DFT results

When MgFeO2 (Pmmm) (biaxially strained by -0.5% in the (001) plane) is calculated with GGA-PBE, the total magnetic moment per atom is 0.0 Bohr magnetons per atom. We ran GGA-PBE on NaCa2LaTi4O12 (P-42m) (biaxially strained by +1.6% in the (100) plane) and found that its hole eff. mass (directional harmonic avg.) is 1.847 m_e, its E_strained − E_unstrained is 6.225 meV/atom and its mean biaxial stress (tension positive) is 5.202 GPa. We ran GGA-PBEsol on ZrSiC2 (R3m) and found that its lattice constant a is 3.287 Å, its lattice constant c is 16.89 Å, its mass density is 4.521 g/cc, its mean distance to the closest neighbouring atom is 1.971 Å, its minimum first-shell distance around Zr is 2.112 Å and its d_max from Zr to its first coordination shell is 2.242 Å. We ran GGA-PBE on SrCa2F6 (I4/mmm) (+1% biaxial strain in the (001) plane) and found that its lattice constant a is 4.013 Å, its lattice constant c is 16.86 Å, its mass density is 3.447 g/cc, its mean distance to the closest neighbouring atom is 2.433 Å, its minimum first-shell distance around F is 2.422 Å and its d_max from F to its first coordination shell is 2.989 Å.